According to a mean-field microkinetic model on r2SCAN+rVV10//rev-vdW-DF2 (worse than guessing on published processes), thermal ALD of Ru on Ru(10-11) from Ru(C2H5)Cp(CO)2, then N2H4 (doses: 10 Pa for 2 s then 100 Pa for 10 s, with 5 s purges) (remark: this model missed its lab check; the model has no sink for the precursor's carbon, so any that stays limits growth; self-limited growth) has a net Ru growth per cycle (400 °C) of 2.2 atoms/nm².